First-principles data

[HSE06] orthorhombic Ta5W (space group #65): volume = 17.7 Å^3/atom
[LDA] monoclinic Ti5Al2 (space group #12), under 3 GPa pressure: volume = 15.3 Å^3/atom
[OFR2] La2PdGa (space group Amm2) (remark: doubtful: it relaxed to a cell whose proportions differ from the given one's by over 8%): volume = 25.8 Å^3/atom
[WC] tetragonal GeTi2SiSb2 (space group #115): volume = 18.3 Å^3/atom